DFT results

- gaseous ScMe3, name: trimethylscandium: binary-encounter-Bethe (BEB) theory on Hartree-Fock orbitals with an ωB97M-V threshold (remark: not checked against measurements; Hartree-Fock's electronic state may differ from DFT's) total EI cross section (70 eV) 13.9 Å², total EI cross section (100 eV) 13.3 Å², total EI cross section (200 eV) 10.3 Å², total EI cross section (500 eV) 5.96 Å², total EI cross section (1000 eV) 3.59 Å²
- gaseous GaCl(OH), name: chloro(hydroxo)gallium: binary-encounter-Bethe (BEB) theory on Hartree-Fock orbitals with an ωB97M-V threshold (remark: not checked against measurements) total EI cross section (70 eV) 7.63 Å², total EI cross section (100 eV) 7.54 Å², total EI cross section (200 eV) 6.22 Å², total EI cross section (500 eV) 3.88 Å², total EI cross section (1000 eV) 2.45 Å²